| formula | symmetry | case | theory | remark | result |
|---|---|---|---|---|---|
| V6AlSn | Pm-3 | - | HSE06 | doubtful: the cells may be in different spin or electronic states, so their differences needn't come from the stated change | density of electronic states g(E) within roughly 0.2 eV on either side of the Fermi level 0.384 states/eV per atom |
| HfFe4Cu | F-43m | - | LDA | - | density of electronic states g(E) within roughly 0.2 eV on either side of the Fermi level 0.957 states/eV per atom; spin polarization near the Fermi level 6.70 %; highest spin moment of any atom 1.308 Bohr magnetons |
| La2As | I4/mmm | - | PBEsol | - | density of electronic states g(E) within roughly 0.2 eV on either side of the Fermi level 1.294 states/eV per atom |
| TaMnRh6 | P4/mmm | - | mBEEF | - | density of electronic states g(E) within roughly 0.2 eV on either side of the Fermi level 0.807 states/eV per atom; spin polarization near the Fermi level 23.26 %; highest spin moment of any atom 3.818 Bohr magnetons |
| Ir2AgZn5 | I4/mmm | same cell size and shape as Ir2CuZn5 | PBEsol | - | density of electronic states g(E) within roughly 0.2 eV on either side of the Fermi level 0.336 states/eV per atom |
| SrAgGe3 | I4mm | - | r2SCAN | - | density of electronic states g(E) within roughly 0.2 eV on either side of the Fermi level 0.242 states/eV per atom |
| Sr2Zn3Ga4Si | P-4m2 | - | AM05 | - | density of electronic states g(E) within roughly 0.2 eV on either side of the Fermi level 0.292 states/eV per atom |
| Sc4Ag2TlAl | R-3m | - | BEEF-vdW | - | density of electronic states g(E) within roughly 0.2 eV on either side of the Fermi level 0.886 states/eV per atom |